Calculated properties

formula & symmetry & functional & formation energy [eV/atom] \\
\hline
Zr3Ir2PdAl3 & P-62m & SevenNet-l3i5 (machine-learned potential) & -0.90 \\
YScIn2N4 & C2/m & r2SCAN & -0.98 \\